Ruddlesden-Popper Sr3Ti2O7 with 2 Al for Ti and 1 O vacancy in 2 formula units, lowest arrangement found, stress-free, space group Cmmm, the ideal Ruddlesden-Popper cell's axes a ≤ b
functional: PBEsol
remark: the same calculation in r2SCAN+rVV10 missed its lab check
soft TO mode frequency for E ∥ a: 174 cm⁻¹
wavenumber of the soft transverse optical phonon polarised along b: 174 cm⁻¹
soft TO mode frequency for E ∥ c: 193 cm⁻¹
relative contribution of the soft mode to the lattice dielectric constant along a: 0.12
soft-mode share of the b-axis lattice permittivity: 0.12
fraction of the c-axis ionic permittivity due to the soft mode: 0.41

rutile TiO2 supercell (16 formula units) containing 1 oxygen vacancy and 2 Al substituting for Ti, lowest arrangement found, (001) film at +1% biaxial strain, space group Cm, the ideal rutile cell's axes a ≤ b
functional: PBEsol
remark: the same calculation in r2SCAN+rVV10 missed its lab check; the rutile cell can't hold a distortion that may lower it; functionals disagree on whether it's polar; the cell is polar, so this may be a frozen ferroelectric's response; r2SCAN+rVV10 missed a lab check of how strain shifts anatase's soft mode; undoped rutile TiO2 comes out much too soft
soft TO mode frequency for E ∥ a: 60 cm⁻¹
wavenumber of the soft transverse optical phonon polarised along b: 60 cm⁻¹
soft TO mode frequency for E ∥ c: 92 cm⁻¹
relative contribution of the soft mode to the lattice dielectric constant along a: 0.62
soft-mode share of the b-axis lattice permittivity: 0.62
fraction of the c-axis ionic permittivity due to the soft mode: 0.39

rock-salt MgO with 6 Be for Mg in 16 formula units, one quasi-random cell, stress-free, space group P1, pseudocubic axes a ≤ b ≤ c
functional: PBEsol
remark: the same calculation in r2SCAN+rVV10 missed its lab check; the rock-salt cell is probably only metastable; the rock-salt cell is far from its ideal form
soft TO mode frequency for E ∥ a: 397 cm⁻¹
wavenumber of the soft transverse optical phonon polarised along b: 141 cm⁻¹
soft TO mode frequency for E ∥ c: 99 cm⁻¹
relative contribution of the soft mode to the lattice dielectric constant along a: 0.07
soft-mode share of the b-axis lattice permittivity: 0.16
fraction of the c-axis ionic permittivity due to the soft mode: 0.12

rutile TiO2 supercell (16 formula units) containing 1 oxygen vacancy and 2 Al substituting for Ti, lowest arrangement found, (100) film clamped to the lattice of RuO2, space group P1, the ideal rutile cell's axes
functional: LDA
remark: the same calculation in r2SCAN+rVV10 missed its lab check; the rutile cell can't hold a distortion that may lower it; the cell is polar, so this may be a frozen ferroelectric's response; r2SCAN+rVV10 missed a lab check of how strain shifts anatase's soft mode; undoped rutile TiO2 comes out much too soft
soft TO mode frequency for E ∥ a: 53 cm⁻¹
wavenumber of the soft transverse optical phonon polarised along b: 53 cm⁻¹
soft TO mode frequency for E ∥ c: 92 cm⁻¹
relative contribution of the soft mode to the lattice dielectric constant along a: 0.13
soft-mode share of the b-axis lattice permittivity: 0.13
fraction of the c-axis ionic permittivity due to the soft mode: 0.24